Calculated properties

[r2SCAN] O vacancy near the interface of HfO2/SiO2 on Si(001) (model 2), 0.1 Å into a-SiO2 from interface 3, where SiO2 meets HfO2 (second interface), neighbours: 1 Hf, 1 Si (remark: one site in one model; shallow levels aren't counted; a nearby site is lower; a lower state of another sort isn't counted; includes a wider rearrangement of the stack): ground-state charge state in the p-type limit (E_F at the Si VBM) = 2 e, most stable charge state for a Fermi level at the Si conduction-band edge = 0.00 e
[HSE06 ΔSCF on r2SCAN+rVV10 geometries] bare 4H-polytype SiC(11-20), C atom (in C2H6ClSi; bonded to 3 H and Si; one of 2 alike) of reacted SiMe3Cl (split into C2H6ClSi (on C and Si) and CH3 (on Si)), surface concentration Γ = 0.93 nm⁻² (remark: its lab check passed, but had no case like this; other products may be lower): C 1s binding energy (referenced to the vacuum level of the adsorbate-free surface, calibrated to one measured line) = 289.98 eV, C 1s chemical shift referenced to the substrate's own C 1s line = 2.09 eV
[r2SCAN+rVV10 on r2SCAN geometries] an extra W atom in hydrogenated amorphous silicon carbonitride (SiCN:H) with 21% H, charge 0, mean over cells' lowest sites (remark: not checked against measurements; the glass is a bond-switching model; the guest binds to a flaw of the glass in some cells; the glass settled further in some cells): insertion energy relative to bulk W = 1.04 eV, solution energy relative to an isolated W atom = -7.31 eV
[HSE06 on r2SCAN geometries] a-GaZnO (Ga:Zn = 2:1), Zn atom (bonded to 4 O at 1.91 to 2.05 Å), pristine structure from quench run 8 (remark: such values missed their lab check; a learned potential made the glass; the sign means little, as η is near 1): C_Q(⁶⁷Zn) = -20.7 MHz
[RPBE on r2SCAN+rVV10 geometries] short-circuited Ru(0001)/wurtzite Al0.86B0.14N(0001)/Ru(0001) capacitor, monodomain ordered-alloy slab of 8 cation planes, minority cations forming zigzag chains, hcp Ru strained to be commensurate with the slab (remark: the same calculation in r2SCAN+rVV10 missed its lab check; an interface reacted; includes any change in the interface's bonding): ΔΦ_B for electrons (P away from electrode − P toward electrode) = -0.63 eV
[r2SCAN] amorphous In-Ga oxide (In:Ga = 1:2), O atom (bonded to 2 In and 2 Ga; 3.34 Å from the defect) at interstitial H (charge -1; as a hydroxyl; nearest metals Ga at 2.3 Å, In at 2.5 Å, In at 2.5 Å, In at 2.8 Å and Ga at 3.1 Å) (remark: such values missed their lab check; a learned potential made the glass; metals trap two of the electrons, and in HSE06 such forms are almost never as stable as charge +1; includes a lasting rearrangement of the glass; the sign means little, as η is near 1): nuclear quadrupole coupling constant C_Q of ¹⁷O = 2.03 MHz, EFG tensor asymmetry = 0.94
[r2SCAN+rVV10] rock-salt MgO with 1 Ti in place of Mg and 2 Li in place of Mg in a 16 f.u. cell, lowest-energy configuration found, relaxed to zero stress, space group I4/mmm (remark: not checked against measurements): VBM O fraction = 0.98, Ti contribution to the conduction band minimum = 0.86, O contribution to the conduction band minimum = 0.13
[r2SCAN+rVV10] tetragonal SrTiO3(001) (TiO2 termination), clean at the outset, carrying 9.9 adsorbed HF per nm², 1.21 nm² slab cell (remark: a rebuilt layer, which a real surface needn't reach): change in the vacuum level from the unmodified surface, with potentials aligned deep in the slab = 0.88 eV
[optB88-vdW//rev-vdW-DF2] reaction SiCl* → Cl* + Si* on Si-terminated tetragonal WSi2(112) precovered with 12.1 O per nm², slab cell with a surface area of 1.24 nm² (remark: the same calculation in rev-vdW-DF2 missed its lab check on clean surfaces' barriers; the barrier may be far too high, as the path may not begin at the reactant's lowest pose; the saddle has no imaginary mode on a rigid slab; the surface itself rearranges; the layer rearranges into a higher form than its reference, and a lower one may exist; may include a further rebuilding of the surface): transition-state energy relative to that on the clean surface, both referenced to the gas phase = 0.73 eV
[r2SCAN] amorphous oxide with a metal composition of In:Ga:Zn = 1:2:1, Ga atom (bonded to 5 O at 1.89 to 2.06 Å), pristine structure from quench run 8 (remark: such values missed their lab check; a learned potential made the glass): ⁷¹Ga quadrupolar coupling constant C_Q = 8.7 MHz, EFG tensor asymmetry = 0.32
[r2SCAN+rVV10] SiMe3Cl adsorbed on Si(100)-(2×1), with one Br on each dimer atom, intact molecule, surface coverage 0.85 nm^-2: shortest nonbonded distance from Cl of the adsorbed species to Br of the substrate surface = 3.54 Å
[r2SCAN ΔSCF on r2SCAN+rVV10 geometries] bare W(110), Co atom (in C5H5Co; bonded to 5 C, and to 4 W of the surface) of the adsorbed product of the step CoCp2 → Co(C5H5)* + C5H5*, coverage 0.88 per nm² (remark: not checked against measurements; the product may have lower forms; less sure for a transition metal in a compound): core-level Co 2p3/2 binding-energy shift (relative to Co bonded to 7 C in gaseous CoCp(CO)2, after adding the adsorbate-free surface's work function) = -2.88 eV, initial-state part of the Co 2p3/2 shift (relative to Co bonded to 7 C in gaseous CoCp(CO)2, after adding the adsorbate-free surface's work function) = 0.33 eV, final-state (screening) part of the Co 2p3/2 shift (relative to Co bonded to 7 C in gaseous CoCp(CO)2, after adding the adsorbate-free surface's work function) = -3.21 eV
[r2SCAN] wurtzite gallium mononitride, B–As complex (B_Ga–As_N), charge +2, C1 symmetry, local vibrational mode: the 6th highest of 8, in a phonon gap (remark: its lab check passed, but had no case like this): ¹¹B→¹⁰B isotope shift of the harmonic frequency for the defect's B atom = 3.7 1/cm
[harmonic transition-state theory on RPBE//rev-vdW-DF2] dissociation of adsorbed Ni(CH2CHCH2)2 into adsorbed Ni(CH2CHCH2) and CH2CHCH2 on Si-terminated NiSi2(111) with 7.8 preadsorbed Cl atoms per nm², slab cell with a surface area of 1.15 nm² (remark: the surface itself rearranges; the layer rearranges into a higher form than its reference, and a lower one may exist; may be too fast, as any rise to the separated fragments isn't counted): log10 of the reactive sticking probability at 300 °C, assuming no blocking by the layer = -25.7
[harmonic transition-state theory on rev-vdW-DF2] the reaction CH2CHCHC* → CHCHCHC* + H* on Ni/Si-terminated NiSi(010) (axes b < a < c) (remark: this method missed its lab check on barriers): log10 of the forward rate coefficient in s⁻¹ at 200 °C = 5.1, log10 of the forward rate coefficient in s⁻¹ at 300 °C = 6.5, log10 of the forward rate coefficient in s⁻¹ at 400 °C = 7.5
[r2SCAN molecular dynamics] bare TiN(100), one impact of a neutral 5 eV F atom, incident along the normal, on a line that passes 1.08 Å from N at the top and 1.12 Å from Ti 0.2 Å below the top, slab at 0 K, at the moment of the greatest force on the projectile (remark: one trajectory, not a mean): projectile force F_proj = 26.8 eV/Å, distance from the impinging particle to its closest titanium neighbor = 1.43 Å, depth of the incident particle beneath the highest host atom (negative when above) = -0.88 Å
[ωB97M-V/SMD//B3LYP-D4 with no outer waters] [MoO(C3H2O4)(OH)(H2O)2](aq), distorted octahedral, doublet, ligand bound by 2 carboxyl O; ligand, in any protonation state: malonate: integrated spin density on Mo = 0.98
[r2SCAN] interstitial H near the interface of HfO2/SiO2 on Si0.75Ge0.25(001) strained to Si, 1.3 Å into the amorphous SiO2 from interface 1, the upper (001) face of Si0.75Ge0.25 against SiO2, bonded to 1 Si at charge +1, bonded to 1 Si at charge -1, Fermi level at the VBM of Si0.75Ge0.25, against H2 molecules (remark: one site in one model; its rebonding leaves an atom further out short of a bond; not converged with the cell's size; not checked against measurements): E_f (q = +1) = 1.00 eV
[r2SCAN] TiTaN2 [I41/amd], vacancy-mediated Au diffusion, atomically ordered alloy, impurity substituting for nitrogen and paired with a vacant nitrogen site: Bader charge of Au in the lowest-energy configuration = -1.07 e, m_Au, lowest-energy state = 0 μB, ΔV_rel (ground state) = 14.2 Å3, closest Au-Ti contact in the lowest-energy structure = 2.39 Å, closest Au-Ta contact in the lowest-energy structure = 2.50 Å, closest Au-N contact in the lowest-energy structure = 2.92 Å
[LAK on r2SCAN geometries] non-crystalline Ga2O3, O atom (bonded to 3 Ga; 3.61 Å from the defect) at an O vacancy with one H 2.5 Å away (charge -1; as H on metal; the missing O was bonded to 3 Ga; the metals nearest to the vacant site are Ga at 1.1 Å, Ga at 1.6 Å, Ga at 2.5 Å, Ga at 3.1 Å and Ga at 3.4 Å) (remark: such values missed their lab check; a learned potential made the glass; metals trap two of the electrons): nuclear quadrupole coupling constant C_Q of ¹⁷O = 4.58 MHz
[r2SCAN] amorphous oxide with a metal composition of In:Ga:Zn = 1:3:2, O atom (bonded to 1 In, 2 Ga and 1 Zn; to 2 Ga and 1 Zn without the defect; 3.28 Å from the defect) at an O vacancy holding one H (charge -1; as H on metal; the missing O was bonded to 2 Ga and 1 Zn; nearest metals Ga at 1.5 Å, Ga at 1.7 Å, Zn at 2.3 Å, Ga at 3.2 Å and Ga at 3.3 Å) (remark: such values missed their lab check; a learned potential made the glass; metals trap two of the electrons, and in HSE06 such forms are almost never as stable as charge +1): nuclear quadrupole coupling constant C_Q of ¹⁷O = -3.26 MHz, EFG tensor asymmetry = 0.53
[PBEsol] a-InGaZnO4 (6.9 OH/nm²), band of the In-O stretch of OH bonded to In and Zn (mixed with the Al-O stretch of O bonded to Al, Ga and In; Ga-O stretch of O bonded to Al, Ga and In; 2 modes per cell) at the reacting site after the step O-H* + O-AlMe2* → (O)2AlMe* + CH4 (earlier: AlMe3 monomer binds at O-H and loses Me as CH4), 1.2 nm² per periodic cell (remark: not checked against measurements; one small patch, and a learned potential made the glass; another conformer than in r2SCAN+rVV10; the product may have lower forms; rough, from few k-points): in-plane IR intensity per cell (x + y) = 150 km/mol
[r2SCAN+rVV10] a free-standing (110) film of 6 cation layers cut from tetragonal (P42/nmc) Hf0.5Zr0.5O2, indexed on a 3.6 × 3.6 × 5.2 Å cell, Hf and Zr in alternate planes, with 1 H2O taken up on each face per 26 Å² cell (remark: this method missed its lab check; the bare film is only metastable; it may have no barrier to the lower form; only metastable): ΔE_ads per H2O vs. the bare slab (exothermic if negative) = -2.095 eV
[DD-PBE0 on HSE06 geometries] HfO2 [Pca21], Si on Hf's site next to interstitial O, charge -1, spin 1/2, about C1 symmetry, nucleus: O with 1 Si at 1.76 Å, 1 O at 1.98 Å and 2 Hf at 2.13 to 2.26 Å, part of the defect and with the most spin (remark: this charge is never the stable one; the electron may be partly the host's own): isotropic hyperfine parameter a for ¹⁷O = -68.0 MHz, axial component of the ¹⁷O hyperfine tensor, (A∥ − A_iso)/2 = -81.5 MHz, net spin within the atom's Voronoi cell = 0.478 electrons